BaCuCrTe₃ (P2₁/m, monoclinic) by PBEsol+DMFT → maximum long-time d-shell magnetic moment in the paramagnetic phase 3.442 μ_B, maximum short-time (τ = 0) d-shell moment 3.629 μ_B
D03-ordered triiron aluminide, Mo_Al, 1-in-8 replacement by PBEsol+DMFT → maximum long-time d-shell magnetic moment in the paramagnetic phase 2.387 μ_B, maximum short-time (τ = 0) d-shell moment 2.656 μ_B
Nb₂TiGe₂ (P4/mbm, tetragonal) by PBEsol+DMFT → maximum long-time d-shell magnetic moment in the paramagnetic phase 0.068 μ_B, maximum short-time (τ = 0) d-shell moment 1.730 μ_B, ratio of the quasiparticle effective mass to the band mass 1.134
Mn₃Fe₄ (C2/m, monoclinic) by PBEsol+DMFT → maximum long-time d-shell magnetic moment in the paramagnetic phase 1.574 μ_B, maximum short-time (τ = 0) d-shell moment 2.492 μ_B
NaCrSe2 (P-3m1), Ni substituting for Cr, 1 in 9 by PBEsol+DMFT → maximum long-time d-shell magnetic moment in the paramagnetic phase 3.233 μ_B, maximum short-time (τ = 0) d-shell moment 3.431 μ_B
Y₂Co₁₂P₇ (P6̄, hexagonal), Se_P (site 1 of 3), 1-in-14 replacement by PBEsol+DMFT → maximum long-time d-shell magnetic moment in the paramagnetic phase 0.382 μ_B, maximum short-time (τ = 0) d-shell moment 1.455 μ_B
CrRh₄Ga₃ (R3̄m, rhombohedral) by PBEsol+DMFT → maximum long-time d-shell magnetic moment in the paramagnetic phase 3.691 μ_B, maximum short-time (τ = 0) d-shell moment 3.882 μ_B
Fe4PtPd2Ni3 (P4mm), (110) surface, 3.7 Å film by PBEsol+DMFT → maximum long-time d-shell magnetic moment in the paramagnetic phase 2.907 μ_B, maximum short-time (τ = 0) d-shell moment 3.011 μ_B